Task: estimate the r2SCAN+rVV10 result for AgCoO2(10-10) [P6_3/mmc] on a GeO2(110) [P4_2/mnm] substrate.
Answer: work of separation 0.679 J/m², shortest distance across 2.02 Å and interface dipole -0.498 eV

Task: estimate the r2SCAN+rVV10 result for La2O3(0001) [P-3m1] on a ZnO(0001)A [P6_3mc] substrate.
Answer: work of separation 2.14 J/m², shortest distance across 2.00 Å and interface dipole 0.689 eV

Task: estimate the r2SCAN+rVV10 result for Na(110) [Im-3m] on a W(110) [Im-3m] substrate, fit 2.
Answer: work of separation 1.43 J/m², shortest distance across 2.99 Å and contact potential -2.08 eV

Task: estimate the r2SCAN+rVV10 result for Mg(0001) [P6_3/mmc] on a CaIn2P2(10-12) [P6_3/mmc] substrate, fit 4 (remark: this method failed a lab check: work of separation).
Answer: work of separation 1.19 J/m²

Q: What does r2SCAN+rVV10 give for RbPrSe2(10-14) [R-3m] on a CuBS2(101) [I-42d] substrate, fit 2?
A: The work of separation is 0.888 J/m², the shortest distance across is 2.33 Å and the interface dipole is -1.24 eV.

Q: What does r2SCAN+rVV10 give for Au(111) [Fm-3m] on a SrCl2(111) [Fm-3m] substrate (remark: this method failed a lab check: work of separation)?
A: The work of separation is 0.382 J/m².

Q: What does r2SCAN+rVV10 give for AlB2(0001) [P6/mmm] on an Os(10-11) [P6_3/mmc] substrate?
A: The work of separation is 5.68 J/m², the shortest distance across is 2.45 Å and the contact potential is -1.57 eV.

Q: What does r2SCAN+rVV10 give for NaNO3(0001) [R-3c] on a WSe2(0001) [P6_3/mmc] substrate?
A: The work of separation is 0.176 J/m², the shortest distance across is 3.18 Å and the interface dipole is 0.0937 eV.

Task: estimate the r2SCAN+rVV10 result for Pm-3m K3OI(100) on P63mc ZnO(10-10).
Answer: work of separation 1.60 J/m², shortest distance across 1.91 Å and interface dipole -2.50 eV

Task: estimate the r2SCAN+rVV10 result for CaAg(010) [Cmcm] on a HfRu(110) [Pm-3m] substrate, fit 3.
Answer: work of separation 2.31 J/m², shortest distance across 2.73 Å and contact potential -1.63 eV

Task: estimate the r2SCAN+rVV10 result for Ta3AlC2(0001) [P6_3/mmc] on a PtSe2(0001) [P-3m1] substrate, fit 2.
Answer: work of separation 2.37 J/m², shortest distance across 2.54 Å and contact potential 0.138 eV

Task: estimate the r2SCAN+rVV10 result for Pd(111) [Fm-3m] on a Na3P(10-10) [P6_3/mmc] substrate, fit 3 (remark: this method failed a lab check: work of separation).
Answer: work of separation 1.75 J/m²